AlCl3 on chlorinated monoclinic HfO2(-111) with 2.3 terminal and 6.9 bridging Cl per nm², intact molecule, surface coverage 0.76 nm^-2 | HSE06-D3//r2SCAN+rVV10 (remark: not checked against measurements; counts from the monomer, though the vapour can be largely dimers) | E_ads (negative for stable adsorption): -1.19 eV
surface dissociation step SiCl4* + * → SiCl3* + Cl* on Co/Si-terminated CoSi2(110) | optB88-vdW//rev-vdW-DF2 (remark: not checked against measurements) | ΔrE for separately adsorbed species: -0.89 eV
gaseous Ni(O2CH)2, name: bis(formato)nickel | ωB97M-V without VV10//ωB97X-D3(BJ) (remark: not checked against measurements; a ground state's spin is unsure) | orientationally averaged static electronic polarizability: 8.45 Å³
dizirconium silicide [I4/mcm, No. 140], V_Zr-V_Si divacancy | PBEsol (remark: the same calculation in r2SCAN missed its lab check on diffusion in compounds; its lowest form is 2 × Si vacancy plus Si on Zr's site) | migration energy Em (∥ c): 1.01 eV | Q∥c (formation plus migration), stoichiometric crystal at 300 °C: 6.56 eV
single Ru adatom on Sn-substituted Cu(111) (Sn in 1/4 of the top layer) | transition-state theory on RPBE with r2SCAN+rVV10's prefactor (remark: not checked against measurements; functionals disagree on its spin; the added element's arrangement is assumed; the prefactor is assumed, and may be tenfold off) | exchange rate per path with a surface atom at 25 °C: 0.0086 s⁻¹ | exchange rate per path with a surface atom at 100 °C: 6.9 s⁻¹ | exchange rate per path with a surface atom at 250 °C: 14000 s⁻¹ | exchange rate per path with a surface atom at 400 °C: 950000 s⁻¹
gas-phase silylation reaction RuCl4 + SiH4 → Ru(SiH3)Cl3 + HCl | ωB97M-V//ωB97X-D3(BJ) (remark: not checked against measurements; a ground state's spin is unsure; a species has a lower, rearranged form) | H(products) − H(reactants) at 298 K: -48.8 kJ mol⁻¹ | ΔrG(100 °C, 1 bar): -59.7 kJ mol⁻¹ | ΔrG(200 °C, 1 bar): -62.9 kJ mol⁻¹ | ΔrG(300 °C, 1 bar): -66.3 kJ mol⁻¹ | ΔrG(400 °C, 1 bar): -69.9 kJ mol⁻¹
rhodium [Fm-3m, No. 225], random distribution of interstitial hydrogen, c = 12.0/100 per lattice site, no phonons, direction-averaged | LDA + Kubo-Greenwood on PBEsol geometries (remark: not checked against measurements; the extrapolation to zero broadening is over 20% unsure) | residual (zero-temperature) resistivity: 2.2 μΩ·cm | ρ_res/c (c = defect concentration): 0.18 μΩ cm per % of sites
gas-phase reaction Co(MeCp)(cod) → Co(cod) + MeCp, cod: 1,5-cyclooctadiene | a collision-limit estimate on ωB97M(2)//PBE0-D3(BJ) (remark: not checked against measurements; far from the other functionals) | log₁₀ of the upper-bound high-pressure-limit rate coefficient in s⁻¹ at 200 °C: -36.3 | log₁₀ of the upper-bound high-pressure-limit rate coefficient in s⁻¹ at 300 °C: -26.2 | log₁₀ of the upper-bound high-pressure-limit rate coefficient in s⁻¹ at 400 °C: -19.1
wurtzite-type AlN with gadolinium substituted on 16.7% of the cation sites, (0001) film biaxially strained by +2%, one Al40Gd8N48 SQS, P reversal in 48 f.u., lowest path found, path unconstrained | r2SCAN+rVV10 (remark: 4f levels left out) | VTS per cation: 23.81 Å³ | c/a (TS): 1.541 | computed band gap (at the transition state): 3.26 eV
SiH3CH3 adspecies on the Si termination of tetragonal WSi2(112) | rev-vdW-DF2 (remark: this method missed its lab check on binding energies) | harmonic Gibbs free energy of adsorption at 10 Pa and 200 °C: 0.72 eV | harmonic Gibbs free energy of adsorption at 10 Pa and 300 °C: 0.92 eV | harmonic Gibbs free energy of adsorption at 10 Pa and 400 °C: 1.12 eV
amorphous phase of In-Ga-Zn-O with 1:4:1 cation stoichiometry, O atom (bonded to 2 Ga and 1 Zn at 1.88 to 1.91 Å), quenched sample no. 2, free of defects | r2SCAN with semicore states (remark: such values missed their lab check; a learned potential made the glass) | ¹⁷O quadrupole coupling constant (C_Q): 6.20 MHz
[Co(CHO2)(H2O)5]+ in aqueous media, octahedral, quartet, ligand bound by 1 carboxyl O; ligand, in any protonation state: formate | B3LYP-D4/C-PCM with no outer waters | O–H bond length for the most positively charged H: 0.971 Å | zero-point vibrational energy: 383.1 kJ mol⁻¹ | cobalt coordination number (CN): 6
amorphous Si36O75H6 cell representing SiO2 with one OH per six silicon atoms, reaction Si-O + NH3 → Si-NH2 + H-O of one molecule with one Si-O bond, mean value for 3 representative bonds | rev-vdW-DF2 on r2SCAN+rVV10 geometries (remark: barely checked against measurements; the glass is a bond-switching model; probably about 0.2 eV too low, to judge by coupled cluster on molecules) | transition state energy ETS (referenced to the free gas and pristine glass): 1.51 eV | E_act with respect to the molecule's most favorable state next to the bond: 1.74 eV
calcium vacancy defect on the Ca-terminated (100) surface of Al2Ca (Strukturbericht C15), bulk-truncated surface, most stable termination | r2SCAN (remark: not checked against measurements; this ideal face wouldn't be stable in equilibrium) | Vineyard attempt frequency (along the slower of two perpendicular surface axes): 35 THz | magnitude of the saddle's imaginary frequency (along the slower of two perpendicular surface axes): 1.9 THz
reaction HF + GeHF(SiH3)2 → GeHF2(SiH3) + SiH4 in aqueous solution, in pure water, 1 M undissociated molecules, continuum solvation only | PBE0-D3(BJ)/SMD//B3LYP-D4 (remark: checked against only a few measurements; the continuum hydrates HF too weakly) | G(products) − G(reactants) at 25 °C: -41.0 kJ mol⁻¹
heavily Sn-doped Si3Ge (P-4m2) with 2.08% substitution on the Si sublattice (7.5×10²⁰ cm⁻³), ordered alloy, periodic array of neutral dopants, site beside 2 Si and 2 Ge, at the undoped r2SCAN lattice, site symmetry mm2, no spin-orbit coupling | r2SCAN (remark: not checked against measurements; another form is close in energy, and other methods may prefer it) | Ω_cell × rms electron–dopant matrix element Mkk′ for k and k′ 0.57 Å⁻¹ apart at 0.21 eV from the band edge: 21 eV Å³
2H-aluminum nitride, nitrogen-on-aluminum antisite, charge +1, spin 1/2, about Cs symmetry, nucleus: N with 1 N at 1.45 Å and 3 Al at 1.98 to 2.09 Å, 1.45 Å from the atom with the most spin, mean of 2 alike | HSE06 | PAW-sphere p spin population of the atom: 0.037 electrons
interstitial oxygen in amorphous indium gallium zinc oxide (In:Ga:Zn = 1:1:2), EF at the CBM, referenced to ½O2 | HSE06 (remark: a learned potential made the glass; not checked against measurements, and a related check on crystals missed) | root-mean-square deviation of the formation energy from its site average, charge 0: 0.20 eV | root-mean-square deviation of the formation energy from its site average, charge -2: 0.43 eV
the aqueous cleavage of the Si-O bond of SiF3-OSiH3 (a cluster model of SiO2) by water (helped by HF), 3 further explicit waters, etchant at 1 mol/L, associative path | r2SCAN-D4/SMD//B3LYP-D4 (remark: this method missed its lab check; the change with temperature is unreliable) | log10(k_Eyring/s⁻¹) per bond at 80 °C with 1 mol/L etchant: 5.7
gallium nitride [P6_3mc, No. 186], perfect a-type screw dislocation in the basal plane, Burgers vector 1/3⟨11-20⟩, line along ⟨11-20⟩, core structure: shuffle set, in the middle of a six-membered ring, dipole array with cores 16 Å apart | HSE06 on r2SCAN geometries (remark: this method missed its lab check; may be wrong, to judge by measurements) | highest occupied level relative to the bulk VBM (bulk band gap 3.21 eV): 0.16 eV | lowest unoccupied level relative to the bulk VBM (bulk band gap 3.21 eV): 2.98 eV
MoF2(NH2)⁺ + F + 2e⁻ channel in electron ionization of gaseous MoF3(NH2) | r2SCAN-D4//ωB97X-D3(BJ) (remark: not checked against measurements) | 0 K thermochemical threshold energy: 12.95 eV
amorphous In-Zn mixed oxide with a molar In-to-Zn ratio of 1:5, O atom (neighbours Zn at 1.90 Å (which has 3 O), Zn at 1.94 Å (4 O), Zn at 2.00 Å (4 O), In at 2.26 Å (5 O); 2.7 Å from the defect) at an O vacancy holding two H (charge +1; as two H on metals; the missing O was bonded to 4 Zn; nearest metals Zn at 1.8 Å, Zn at 1.9 Å, Zn at 2.3 Å, Zn at 2.4 Å and Zn at 3.1 Å) | LAK on r2SCAN geometries (remark: a learned potential made the glass; the structure isn't a minimum in HSE06; this form is never the stable one in HSE06) | ¹⁷O Fermi contact term: -13.8 MHz | principal ¹⁷O hyperfine coupling constant of smallest magnitude: -2.1 MHz | ¹⁷O HFC tensor principal value of intermediate magnitude: -2.1 MHz | largest-magnitude principal value of the ¹⁷O hyperfine tensor: -37.2 MHz
a free-standing (100) film of 4 cation layers cut from monoclinic (P21/c) ZrO2, bare | HSE06 on r2SCAN+rVV10 geometries (remark: not checked against measurements) | surface energy σ (mean of both faces): 1.62 J/m² | relative energy ΔE referenced to monoclinic P21/c bulk: 699.0 meV per cation | absolute vacuum-level difference between the two surfaces: 0.02 eV
aqueous conversion of [Sn(H2O)5]²⁺ (square pyramidal, singlet) to [Sn(H2O)6]²⁺ (pentagonal pyramidal, singlet), liquid water as the balancing species | ωB97M-V/SMD//B3LYP-D4 with 12 explicit outer waters and a learned potential's vibrations (remark: not checked against measurements; unsure by about 10 kJ/mol) | ΔG° at 25 °C: 4.0 kJ mol⁻¹
solid Co(tBu-amd)2, molecular crystal, space group Aea2, 2 formula units per primitive cell | PBE0-D4//rev-vdW-DF2 (remark: the same calculation in rev-vdW-DF2 missed its lab check on differences between like compounds; melting and decomposition are ignored; this method overstates metal-organics' vapor pressures, on average over tenfold; a very soft mode may overstate the entropy and pressure) | decadic logarithm of the saturation pressure p_sat in Pa at 25 °C: 2.7 | decadic logarithm of the saturation pressure p_sat in Pa at 75 °C: 5.1 | decadic logarithm of the saturation pressure p_sat in Pa at 125 °C: 7.0 | T_sub at a vapor pressure of 1 Torr: 289 K
tetragonal lead titanate, lead-site gallium | HSE06 (remark: not checked against measurements) | max. stable charge state q: 1 e | lowest thermodynamically stable charge state: -1 e
HCl on bare alpha-Al2O3(0001), coverage 0.73 per nm², reacted: split into Cl (on Al) and H (on O), 1 Cl-H bond opened | r2SCAN+rVV10 | shortest interfacial Cl-Al bond, adsorbate Cl to substrate Al: 2.12 Å | shortest interfacial H-O bond, adsorbate H to substrate O: 0.97 Å
amorphous InGaZnO4 of low density (4.75 g/cm³), O atom (neighbours Ga at 1.84 Å (which has 4 O), Zn at 1.98 Å (4 O), In at 2.11 Å (5 O); 3.14 Å from the defect) at an O vacancy (charge +2; the missing O was bonded to 2 In and 1 Ga; nearest metals In at 2.2 Å, Ga at 2.3 Å, Zn at 2.8 Å and In at 3.3 Å), 1 eV broadening, energy scale calibrated to ZnO's measured peak | LAK with a full core hole on r2SCAN geometries (remark: not checked against measurements; a learned potential made the glass; includes a lasting rearrangement of the glass) | X-ray absorption cross-section σ at O K-edge peak 1 of 3: 0.90 Mb | O K-edge XAS peak cross-section (peak 2 of 3): 1.00 Mb | O K-edge NEXAFS cross section at the 3rd of 3 maxima: 0.70 Mb
the gas-phase reaction Zr(tBu)Cl3 → ZrHCl3 + Me2C=CH2 | CCSD(T)//PBE0-D3(BJ) (remark: not checked against measurements) | molar enthalpy of reaction, Δ_rH_m, at 298 K: 120.8 kJ mol⁻¹
amorphous Si3N4 with 4.3 NH2 and 4.3 NH per nm², reaction Hf(NMe2)4 → HfC8H24N4* (in which the surface's N-Si bond parts; Hf(NMe2)4 = tetrakis(dimethylamido)hafnium), 1.16 nm² cell | rev-vdW-DF2//r2SCAN+rVV10 (remark: not checked against measurements; its edge-sharing tetrahedra may be unusually reactive; one patch of a glass that a learned potential made; other bonds change too; the slab has a lower form) | reaction energy before product desorption, relative to the separated reactants, with the surface annealed: -1.85 eV
adsorbed SiF2CH3 on Co/Si-terminated CoSi(100) | optB88-vdW//rev-vdW-DF2 (remark: the same calculation in rev-vdW-DF2 missed its lab check) | reaction energy of formation from gaseous CH4, SiH4, HF and H2: -3.51 eV
CC(O)CHCO on Ru(10-11) | rev-vdW-DF2 | adsorbate net charge from Bader charge analysis: -1.65 e | ΔWF on adsorption, 0.93 nm² per adsorbate: -0.15 eV | highest harmonic vibrational frequency of the adsorbate: 3083 cm-1